compound & space group & method & remark & formation energy [eV/atom] \\
\hline
pyrite-type NiAs2 & Pa-3 & WC & doubtful: it includes the strain energy of another functional's geometry & -0.22 \\